Crystal & Method & Remark & Reaction enthalpy at 298 K [eV] \\
\hline
the reaction MoF5(g) + 5/8 Si2Cl6(g) + 15/8 H2(g) → Mo(s) + 5/4 SiF4(g) + 15/4 HCl(g) & ωB97M-V with measured sublimation enthalpies & this method missed its lab check & -4.42 \\
reaction Rh(C2H4)2Cp(g) + 15/2 H2(g) → Rh(s) + 2 C2H4(g) + 5 CH4(g) & CCSD(T) with measured sublimation enthalpies & - & -5.13 \\
the reaction Ru(PF3)5(g) + 15/2 H2(g) + 5 NH3(g) → Ru(s) + 5/2 N2(g) + 5 PH3(g) + 15 HF(g) & CCSD(T) with measured sublimation enthalpies & - & 11.54 \\
reaction 1/2 [NiCl2]2(g) + 5/6 Si3H8(g) → NiSi2(s) + 1/2 SiCl4(g) + 10/3 H2(g) & ωB97M-V with measured sublimation enthalpies and rev-vdW-DF2's formation energy of the solid & this method missed its lab check & -3.79 \\
reaction 1/2 [IrCl3]2(g) + 1/2 SiH3N(CH3)2(g) → Ir(s) + 1/2 SiHCl3(g) + 1/2 CH3NCH2(g) + 3/2 HCl(g) & ωB97M(2) with measured sublimation enthalpies & the same calculation in ωB97M-V missed its lab check & -2.41 \\
the reaction TiCpCl3(g) + 5 AlH3(N(CH3)3)(g) → Al3Ti(s) + AlCp(g) + AlCl3(g) + 5 N(CH3)3(g) + 15/2 H2(g) & ωB97M-V with measured sublimation enthalpies and rev-vdW-DF2's formation energy of the solid & this method missed its lab check & 0.61 \\